DFT results

According to r2SCAN, Ba3Ga4O9 (P-1) has a bulk over shear modulus of 2.85, a longitudinal sound speed of 4.67 km/s, a transverse sound speed of 2.28 km/s, a mean sound speed of 2.57 km/s, a Debye temperature of 298 K and a minimum lattice thermal conductivity of 0.79 W/(m K). At the r2SCAN+U level, Ra2CuPoO6 (I4/mmm) shows a net moment of 0.00 μB/atom. At the r2SCAN level, BaCu2Sb2 (I4/mmm, #139) shows an electrons per atom (filled shells, Ba 5p) of 6.0, a band centre from the Fermi level (filled shells, Ba 5p) of -14.00 eV, an electrons per atom (filled shells, Cu 3d) of 9.8, a band centre from the Fermi level (filled shells, Cu 3d) of -3.25 eV, an electrons per atom (filled shells, Sb 5s) of 1.7 and a band centre from the Fermi level (filled shells, Sb 5s) of -9.84 eV. At the r2SCAN level, ScZrTi2Bi2 (I4mm, #107) shows an energy of formation of -0.44 eV/atom. At the r2SCAN level, A15 V3Au shows a unscreened plasma energy of free electrons of 2.38 eV, a lowest plasmon of 14.12 eV, a sunlight absorbed by an opaque piece of 38 %, a daylight through a 10 nm film of 15 % and a mean interband ε2 from 800 to 2500 nm of 51. According to r2SCAN, Ce3Ru4Al12 (P63/mmc) has a mean Bader basin volume (Ce) of 20.7 Å³, a mean Bader basin volume (Ru) of 33.8 Å³ and a mean Bader basin volume (Al) of 10.6 Å³. According to r2SCAN+rVV10, Na2ICl (R-3m) has a mean Bader basin volume (Na) of 9.7 Å³, a mean Bader basin volume (I) of 50.6 Å³ and a mean Bader basin volume (Cl) of 37.9 Å³. According to r2SCAN, Fe2NiPt6 (Fmmm) has a log moment slope with log volume of 0.39 and a hydrostatic bulk modulus of 238 GPa.